With r2SCAN ΔSCF on r2SCAN+rVV10 geometries, we obtain for a C atom (in CH3AlCl; bonded to 3 H and Al) of the adsorbed product of the step O-H* + AlMe2Cl → O-AlMeCl* + CH4 on hydroxyl-covered (0001) face of alpha-Al₂O₃ bearing 15.3 bridged OH groups per square nanometre (surface coverage 0.73 nm⁻²) (remark: not checked against measurements; the product may have lower forms) a core-level C 1s binding-energy shift (relative to C bonded to 3 H and Al in gaseous AlMe2Cl) of -2.70 eV, an initial-state part of the C 1s shift (relative to C bonded to 3 H and Al in gaseous AlMe2Cl) of -1.78 eV and a final-state (screening) part of the C 1s shift (relative to C bonded to 3 H and Al in gaseous AlMe2Cl) of -0.92 eV. With PBEsol ΔSCF on r2SCAN+rVV10 geometries, we obtain for a C atom (in C6H7; bonded to H and 2 C, and to Ru of the surface; one of 4 alike) of reacted Pt(MeCp)Me3 (split into C2H6Pt (on Ru), C6H7 (on Ru) and CH3 (on Ru)) on clean Ru(0001) (surface coverage 0.99 nm⁻²) (remark: not checked against measurements; other products may be lower) a core-level C 1s binding-energy shift (relative to C bonded to H, 2 C and Pt in gaseous Pt(MeCp)Me3, 1.41, 1.43 and 2.33 Å from its heavy neighbours, after adding the adsorbate-free surface's work function) of -1.01 eV. Calculations on a C atom (in CH3; bonded to 3 H, and to 2 Ru of the surface) of reacted GaMe3 (split into CH3Ga (on Ru), CH3 (on Ru) and CH3 (on Al and Ru)) on clean RuAl(110) (surface coverage 1.00 nm⁻²) with r2SCAN ΔSCF on r2SCAN+rVV10 geometries (remark: not checked against measurements; other products may be lower) yield a core-level C 1s binding-energy shift (relative to C bonded to 3 H and Ga in gaseous GaMe3, after adding the adsorbate-free surface's work function) of -0.95 eV, an initial-state part of the C 1s shift (relative to C bonded to 3 H and Ga in gaseous GaMe3, after adding the adsorbate-free surface's work function) of 2.09 eV and a final-state (screening) part of the C 1s shift (relative to C bonded to 3 H and Ga in gaseous GaMe3, after adding the adsorbate-free surface's work function) of -3.04 eV. With PBEsol ΔSCF on r2SCAN+rVV10 geometries, we obtain for a C atom (in a molecule with no bond to the surface; bonded to H and 2 C; one of 5 alike) of intact adsorbed PhSH on a-SiO₂ (4.1 Si-CH₃/nm²) (surface coverage 0.69 nm⁻²) (remark: not checked against measurements; one small patch, and a learned potential made the glass) a core-level C 1s binding-energy shift (relative to C bonded to H and 2 C in gaseous PhSH, 1.39 and 1.40 Å from its heavy neighbours) of -1.18 eV.